- tistarite (dititanium trioxide), -1.5% uniaxial strain parallel to [1-100]: DFT (PBEsol) electronic DOS in a window of about ±0.2 eV centered on the Fermi energy 0.574 states/eV per atom, energy relative to the unstrained structure 1.795 meV/atom, axial stress under uniaxial loading (tensile positive) -3.440 GPa
- MgGe2Sn2O5 (Cm), on the lattice of MgCd2Sn2O5: DFT-LDA (remark: doubtful: a control may not isolate what it is meant to, or may not be quite as described) computed minimum direct band gap 1.528 eV
- tetragonal cesium tribromocuprate(II) (I4/mmm, No. 139): PBEsol+DMFT maximum long-time d-shell magnetic moment in the paramagnetic phase 0.010 Bohr magnetons, maximum instantaneous local moment of a d shell 0.439 Bohr magnetons
- Hf3Pb (Pm-3m): BLYP computed bandgap 0.00 eV